[r²SCAN+rVV10] bare RuAl(110), surface Ru atom (bonded to 6 Al and 4 Ru, and to Ti and I of the adsorbate; 0.1 Å above the adsorbate-free surface's top heavy atom; one of 2 alike) beside reacted TiI4 (split into I3Ti (on Al and Ru) and I (on Al and Ru)), coverage 1.00 per nm² (remark: other products may be lower): Ru-Al bond length (min) = 2.57 angstrom, max. Ru-Al bond distance = 2.67 angstrom, shortest Ru-Ru bond distance = 2.78 angstrom, longest Ru-Ru bond distance = 3.05 angstrom, Ru(surface)-Ti(adsorbate) bond distance = 2.37 angstrom, Ru(surface)-I(adsorbate) bond distance = 2.81 angstrom